Simulation summary

formula  space group  case  theory  remark  result
m-HfO2  -  S_O-Sn_Hf, charge +1, spin 1/2, on the O site with 3 Hf at a mean 2.08 Å, about C1 symmetry, nucleus: O with 4 Hf at 2.15 to 2.24 Å, 2.84 Å from the atom with the most spin  r2SCAN on HSE06 geometries  this charge is never the stable one; in a test radical the isotropic part was over 25% off the all-electron value  isotropic ¹⁷O hyperfine constant A_iso -13.7 MHz; ¹⁷O dipolar hyperfine coupling T (A∥ = a_iso + 2T) -7.16 MHz
monoclinic ZrO2  P21/c, No. 14  Ni_Zr center, charge 0, spin 1, about C1 symmetry, nucleus: O with 1 Ni at 1.86 Å and 2 Zr at 2.07 to 2.08 Å, 1.86 Å from the atom with the most spin  DD-PBE0 on HSE06 geometries  a lower, rearranged state exists  isotropic ¹⁷O hyperfine constant A_iso -2.79 MHz; ¹⁷O dipolar hyperfine coupling T (A∥ = a_iso + 2T) 3.48 MHz; ¹⁷O quadrupole coupling constant -6.19 MHz; atomic spin population (Voronoi partitioning) -0.041 electrons
alpha-Al2O3  -  Os_Al center, charge +3, spin 1, about C1 symmetry, nucleus: O with 1 Os at 1.90 Å and 3 Al at 1.91 to 2.10 Å, 1.9 Å from the atom with the most spin  PBEsol on HSE06 geometries  -  isotropic ¹⁷O hyperfine constant A_iso -2.62 MHz; ¹⁷O dipolar hyperfine coupling T (A∥ = a_iso + 2T) 7.54 MHz; ¹⁷O quadrupole coupling constant -3.19 MHz; atomic spin population (Voronoi partitioning) 0.191 electrons